DFT results

According to r2SCAN on r2SCAN+rVV10 geometries, a surface O atom (bonded to Si, and to Mo of the adsorbate; 0.1 Å above the adsorbate-free surface's top heavy atom) beside the adsorbed product of the step O-MoOCl3* + H2O → O-MoOCl2(OH)* + HCl (earlier: MoOCl4 binds at O-H and loses Cl as HCl) on (101) face of alpha-cristobalite SiO2 carrying 4.9 hydroxyls per square nanometre as single silanols (θ = 0.61 nm⁻²) (remark: the product may have lower forms) has a ground-state Bader charge of O of -1.32 e and a final-state partial charge on O from Bader analysis, including the charge of the core hole of -0.81 e.